DFT results

Ag₃Sn (100) (Pmmn)/SrAu₂O₄ (100) (I4₁/a) interface; r2SCAN+rVV10 (remark: this method failed a lab check: work of separation); interfacial work of separation 2.14 J/m^2
KAuO₂ (010) (Pmmm)/InP (100) (F-43m) interface; r2SCAN+rVV10; interfacial work of separation 0.617 J/m^2; shortest nearest-neighbor distance across the interface 2.31 Å; dipole potential step across the interface -3.18 eV
GaP (110) (F-43m)/SrIn₂O₄ (001) (Pnma) interface; r2SCAN+rVV10; interfacial work of separation 1.11 J/m^2; shortest nearest-neighbor distance across the interface 1.67 Å; dipole potential step across the interface 0.688 eV
LaAlO₃ (01-12) (R-3c)/SnSb₂Te₄ (0001) (R-3m) interface; r2SCAN+rVV10; interfacial work of separation 0.461 J/m^2; shortest nearest-neighbor distance across the interface 2.04 Å